DFT results

bare cubic TaN(100), distorted, N atom (bonded to 2 C and Si) of intact adsorbed SiH3(NiPr2), coverage 0.65 per nm² | r²SCAN+rVV10 (remark: the thin slab distorts; the surface is metastable, as it has a lower form; at best metastable, as a reacted form is lower) | bond length d(N-C) 1.49 Å | bond length d(N-Si) 1.74 Å | perpendicular height above the outermost heavy atom of the adsorbate-free substrate 2.4 Å